With DFT-HSE06, we obtain for ordered Ca₂Si₀.₅Ge₀.₅ (R3̄m, No. 166) a theoretical energy band gap of 1.01 eV. With DFT-PBEsol, we obtain for KNa₂CaH₅ (Immm, No. 71) a theoretical energy band gap of 2.60 eV. Calculations on Ga₄PAs₂Sb (I4̄2m, No. 121) (on the lattice of Al4PAs2Sb) with WC yield a theoretical energy band gap of 0.33 eV. With optB88-vdW, we obtain for LiCuSc2Te4 (I-42m) a theoretical energy band gap of 1.28 eV. With MS0, we obtain for KIrS2 (R3m) (-1.5% uniaxial strain along [0001]) a theoretical energy band gap of 1.58 eV. Calculations on Ti3InGa2 (P4/mmm) with vdW-DF3-opt1 yield a theoretical energy band gap of 0.00 eV. With ωB97X, we obtain for gallium(III) arsenate (GaAsO₄) (Cmmm, No. 65) a theoretical energy band gap of 7.94 eV. With DFT-PBEsol, we obtain for CoNiTe₂O₂ (P4mm, No. 99) (+1.2% biaxial strain in the (001) plane) a theoretical energy band gap of 0.00 eV. Calculations on Er2BiN2 (I4/mmm) (on the lattice of Er2BiO2) with LDA+U yield a theoretical energy band gap of 0.00 eV. Calculations on NbPd₂ (Immm, No. 71) with OFR2 yield a theoretical energy band gap of 0.00 eV. With DFT (LDA), we obtain for TaVPt2Al2 (P-4m2) a theoretical energy band gap of 0.00 eV. Calculations on Sr4ZnCdP2As2 (Pm) with WC yield a theoretical energy band gap of 0.25 eV.